Simulation summary

| crystal | space group | functional | result | experimental value |
|---|---|---|---|---|
| SrLaGaO4 | I4mm | r²SCAN | density 6.42 g/cm³; energy above competing phases -5 meV/atom; cohesive energy 5.84 eV/atom | SrLaGaO4 (K2NiF4 type, I4/mmm): density = 6.388 g/cm³ |
| MgPbSn | R3m | r²SCAN | formation energy 0.0 eV per atom | - |